First-principles data

Q: What does r2SCAN give for a (103)-oriented CaPt$_2$Al$_2$ surface (No. 139) (Al termination above Pt)?
A: The work function Φ is 3.90 eV.

Task: estimate the HSE06 result for Al on Si's site next to F on O's site in Si2N2O (Cmc21) (remark: shallow levels aren't counted).
Answer: max. stable charge state 0 e and min. stable charge state -2 e

Task: estimate the r2SCAN with HSE06 band edges result for the point defect Li$_{\mathrm{i}}$ in Si$_2$(CN$_2$)N$_2$ (No. 41) (in equilibrium with the phases into which the crystal would decompose) (remark: further charges may be stable).
Answer: formation energy with the Fermi level at midgap 1.01 eV

Q: What does r2SCAN+rVV10 with HSE06 band edges give for Ca vacancy in SrCa2Te3 (Immm)?
A: The number of unpaired electrons (q = -1) is 1 and the number of unpaired electrons (q = -2) is 0.00.

Task: estimate the r2SCAN+rVV10 result for the (100) surface of HgIn4Te2Se (P2/m) (ending in HgSe over 2 In).
Answer: work function Φ 4.72 eV

Q: What does r2SCAN give for the (Ge$_{\mathrm{Ga}}$–N$_{\mathrm{O}}$) defect complex in β-gallium oxide (No. 12) (remark: Ge_Ga–N_O(+5) is lower with its parts further apart; Ge_Ga–N_O(+5) may not be converged; the host may rearrange around Ge_Ga–N_O(+3))?
A: The trap level E$_t$ − E$_v$ (+5/+3) is -0.41 eV.

Task: estimate the r2SCAN+U result for a (01-12)-oriented Ba$_3$Ta$_2$VO$_9$ surface (No. 164) (half a layer of O termination above BaTaO).
Answer: displacement of surface oxygen atoms away from the middle of the slab 0.40 Å

Q: What does r2SCAN give for the (110) face of SrTiO$_3$ (strontium titanate) (No. 99) (half a layer of O termination above SrTiO)?
A: The scalar surface stress ½ Tr f (positive if tensile) is 0.1 N/m.

Task: estimate the r2SCAN+rVV10 result for a (011)-oriented Ba$_3$Al$_2$As$_4$ surface (No. 62) (Ba termination above As).
Answer: displacement of surface barium atoms away from the middle of the slab -0.15 Å

Q: What does r2SCAN give for the (001) surface of Ti2Pd2InBi (I-42d) (ending in half a plane of Pd over Ti2InBi)?
A: The scalar surface stress ½ Tr f (positive if tensile) is 1.9 N/m.

Task: estimate the r2SCAN result for a (011)-oriented Zr$_2$TiN surface (No. 71) (half a layer of Ti termination above Zr).
Answer: work function Φ 3.62 eV

Q: What does r2SCAN give for a (001)-oriented Yb$_2$Cr$_2$C$_3$ surface (No. 12) (Yb termination above C)?
A: The work function Φ is 2.24 eV.